| crystal | space group | functional | crystal elongation from the Wulff construction | flatness of the equilibrium crystal habit | largest {hkl} Wulff area fraction [%] | Wulff-averaged surface energy [J m⁻²] | formation energy at a particle size of 5 nm [eV atom⁻¹] | sphericity Ψ of the equilibrium particle shape |
|---|---|---|---|---|---|---|---|---|
| Au1 Ga1 | #62 | DFT-r2SCAN | 1.08 | 1.139 | 36 | 0.82 | -0.105 | 0.95 |
| Ge3 Sc1 | #63 | r2SCAN+rVV10 | 1.05 | 1.05 | 29 | 1.197 | -0.248 | 0.96 |
| Cl6 Te4 W1 | #15 | r2SCAN+rVV10 | 1.3 | 1.08 | 25 | 0.18 | -0.664 | 0.92 |
| ScGa2 | Imma | DFT-r2SCAN | 1.05 | 1.148 | 42 | 1.14 | -0.464 | 0.94 |